{"formula": "cubic NbMo3", "sg": "Fm-3m", "case": "Mn_Mo defect (next to 8 Mo), 4.17% Mn doping", "xc": "r²SCAN", "lattice parameter a [angstrom]": 6.345, "average distance from the dopant site to its 8 nearest neighbors [angstrom]": 2.719, "relative change in volume per atom [%]": -1.074}
{"formula": "tetragonal TiTa2Si2", "sg": "P4/mbm", "case": "Sb_Si defect, 1 of 12 replaced", "xc": "r²SCAN", "lattice parameter a [angstrom]": 6.674, "c-axis lattice parameter [angstrom]": 3.523, "average distance from the dopant site to its 9 nearest neighbors [angstrom]": 2.719, "relative change in volume per atom [%]": 2.296}
{"formula": "tetragonal ordered TaW0.8Mo0.2", "sg": "P4/mmm", "case": "Mn_Ta defect (site 3 of 3), 1 of 20 replaced", "xc": "r²SCAN", "lattice parameter a [angstrom]": 3.214, "c-axis lattice parameter [angstrom]": 16.07, "average distance from the dopant site to its 8 nearest neighbors [angstrom]": 2.731, "relative change in volume per atom [%]": -0.975}
{"formula": "hexagonal Ti3Sn", "case": "As_Sn defect, 1 of 6 replaced", "xc": "r²SCAN", "lattice parameter a [angstrom]": 5.846, "c-axis lattice parameter [angstrom]": 4.724, "average distance from the dopant site to its 12 nearest neighbors [angstrom]": 2.852, "relative change in volume per atom [%]": -1.993}
{"formula": "monoclinic In4NP2As", "sg": "Cm", "xc": "r²SCAN", "lattice parameter a [angstrom]": 13.46, "b-axis lattice constant [angstrom]": 4.047, "c-axis lattice parameter [angstrom]": 7.015, "density [g/cm³]": 5.394, "mean nearest-neighbour distance [angstrom]": 2.376, "β (conventional cell) [deg]": 100.5}
{"formula": "orthorhombic SrCaPb", "sg": "Pnma", "case": "In_Pb defect, 1 of 8 replaced", "xc": "r²SCAN", "lattice parameter a [angstrom]": 8.439, "b-axis lattice constant [angstrom]": 5.243, "c-axis lattice parameter [angstrom]": 9.713, "average distance from the dopant site to its 9 nearest neighbors [angstrom]": 3.479, "relative change in volume per atom [%]": 0.237}
{"formula": "orthorhombic CrAlSe3", "sg": "Cmc21", "xc": "r2SCAN+rVV10", "lattice parameter a [angstrom]": 3.772, "b-axis lattice constant [angstrom]": 19.37, "c-axis lattice parameter [angstrom]": 6.139, "density [g/cm³]": 4.679, "mean nearest-neighbour distance [angstrom]": 2.403, "avg. interlayer spacing [angstrom]": 9.684}
{"formula": "monoclinic LaPtSn2", "sg": "P21/m", "case": "Zr_La defect (15-fold site), 1 of 8 replaced", "xc": "r²SCAN", "lattice parameter a [angstrom]": 4.651, "b-axis lattice constant [angstrom]": 9.461, "c-axis lattice parameter [angstrom]": 9.195, "average distance from the dopant site to its 15 nearest neighbors [angstrom]": 3.333, "relative change in volume per atom [%]": -1.500}